compound  space group  functional  remark  ΔE_f [eV/atom]  experiment
CdPb3S2Se2  Pmm2  PET-OMAD-S (machine-learned potential)  -  -0.51  -
SrCo2Ge2  I4/mmm  RPA@r²SCAN  -  -0.38  -
Sc3AlO  #65  PBEsol  -  -1.49  -
LiZrCu4  #216  PBEsol  -  -0.11  -
Au5GaSb  #123  PBEsol  -  -0.05  -
CaSr5As4  #164  LDA  -  -1.13  -
Mo3Ir  #10  HSE06  doubtful: it includes the strain energy of another functional's geometry  0.05  -
Ga2Al2PSb2As  #5  PET-OMAD-S (machine-learned potential)  -  -0.25  -
Cs2MgH4  #139  PBEsol  -  -0.29  -
Na2PdH6  Fm-3m  r²SCAN  -  -0.24  -
TaNi6Si4  #187  HSE06  -  -0.57  -
OsSe2  Pa-3  PET-OMAD-S (machine-learned potential)  -  -0.25  formation enthalpy -120.1 kJ/mol, or -0.4149 eV/atom (298.15 K)
Mg5CdTe6  Pm  PBEsol  -  -0.75  -
PbSi3CGe3  #25  r²SCAN  -  0.27  -
Ca3ZnO  Pm-3m  SevenNet-0 (machine-learned potential)  -  -1.34  -
KInMoWO8  P3m1  r²SCAN  -  -2.19  -